DFT results

TlWBr6 (C2/c) / HSE06 / calculated band gap: 1.17 eV
K5CoO2Se (P4/mmm) / r2SCAN+rVV10 / basal-plane hole effective mass: 17 m₀
Sr3Mg4Ga4 (Immm) / r2SCAN / width of the energy range where the principal components of Re ε differ in sign: 0.00 eV / average interband ε₂ between 800 and 2500 nm: 27
K2FeO4 (Pnma) / HSE06 / calculated Eg^dir: 3.53 eV
C12H13NO (P21) / HSE06 / calculated Eg^dir: 2.77 eV / calculated E_gap with SO coupling: 2.77 eV
Sc6AuZn5 (Cmmm) / r2SCAN / real part of the dielectric function at 633 nm: 0.59 / imaginary permittivity ε″ at 633 nm: 15
PbO (Aem2) / r2SCAN+rVV10 / distance to the convex hull: 36 meV/atom / crystal binding energy relative to isolated atoms: 4.21 eV per atom / D_calc: 9.91 g/cm^3 / E_form (SOC): -1.116 eV per atom; vs experiment: PbO (phase not stated): cohesive energy 661.5 kJ/mol (standard enthalpy of atomisation at 298 K), density 9.5 g/cm³ (given as specific gravity), formation enthalpy -217.86 kJ/mol, or -1.129 eV/atom (298 K)
La2IrAgGe4 (Amm2) / r2SCAN / calculated E_gap with SO coupling: 0.00 eV